Computed values

| Crystal | Symmetry | Functional | Imaginary dielectric function ε_2 (interband only) at 0.5 eV | Imaginary dielectric function ε_2 (interband only) at 0.75 eV | Imaginary dielectric function ε_2 (interband only) at 1 eV | Imaginary dielectric function ε_2 (interband only) at 1.25 eV | Imaginary dielectric function ε_2 (interband only) at 1.5 eV | Imaginary dielectric function ε_2 (interband only) at 2 eV |
|---|---|---|---|---|---|---|---|---|
| monoclinic Sc4SiSeS2 | P2/m | r²SCAN | 13 | 12 | 7.5 | 7.4 | 7.1 | 9.7 |